Computed values

crystal & case & functional & remark & peak cross-section of the O K-edge absorption (1st of 2 peaks) [Mb] & peak cross-section of the O K-edge absorption (2nd of 2 peaks) [Mb] \\
\hline
non-crystalline InGaZnO4 & O atom (neighbours Ga at 1.83 Å (which has 4 O), Zn at 2.06 Å (5 O), In at 2.12 Å (5 O), Zn at 2.14 Å (5 O)), defect-free, quenched sample 5, 1 eV broadening, energy scale calibrated to ZnO's measured peak & r²SCAN with a full core hole & not checked against measurements; a learned potential made the glass & 1.37 & 0.41 \\